Simulation summary

Formula, Symmetry, Case, Functional, Remark, Result
AuGa, "Pnma, No. 62", "(1 1 0) surface, 9.3 Å film", DFT (LDA), doubtful, electronic DOS in a window of about ±0.2 eV centered on the Fermi energy 0.284 states/eV per atom
Pd₂Ge, "I4/mmm, No. 139", "neutral V_Ge defect, 24-atom cell", DFT (LDA), -, electronic DOS in a window of about ±0.4 eV centered on the Fermi energy 0.330 states/eV per atom
NbW₂Mo₂S₁₀, "Cm, No. 8", -, HSEsol, -, electronic DOS in a window of about ±0.4 eV centered on the Fermi energy 0.170 states/eV per atom
Ru2CoCu4Al, R3m, -, r2SCAN+rVV10, -, electronic DOS in a window of about ±0.4 eV centered on the Fermi energy 0.538 states/eV per atom; spin polarisation near the Fermi level -6.49 %; largest local magnetic moment (spin contribution) 2.102 Bohr magnetons
Au₅BiS₄, "P-1, No. 2", "(1 0 0) surface, 4.0 Å film", r2SCAN+SOC, doubtful: it includes the strain energy of another functional's geometry, surface energy per unit area 0.3 J/m^2
MgVO3, Cmcm, -, DFT (r2SCAN), -, calculated largest energy gap near the Fermi level 1.994 eV; calculated ε(lowest unoccupied) − ε(highest occupied) 1.760 eV
TiMoGe₄, "C2/m, No. 12", "vanadium substituting for Ti, 1 in 6", MACE-MPA-0 (machine-learned potential), -, substitutional energy 0.5 eV
HgZn₂S₂Se, "R3m, No. 160", "(11-20) surface, 7.9 Å film", r2SCAN+D3(BJ), -, surface energy per unit area 0.4 J/m^2